compound, case, method, remark, mean internuclear distance r of the bonds taking part in the stretch [Å]
"hydroxylated α-cristobalite SiO2(101) (single silanols, 4.9 OH/nm²)", "band of the O-H stretch of OH bonded to Hf (the higher in wavenumber of 2 such; one mode per cell) at the reacting site after the step Hf-O-H* + Ti(OMe)4 → Hf-O-Ti(OMe)3* + MeOH (earlier: HfCl4 binds at O-H and loses Cl as HCl, then H2O replaces the grafted group's Cl with OH, releasing HCl (three times)), A_cell = 1.6 nm²", rev-vdW-DF2, the product may have lower forms, 0.967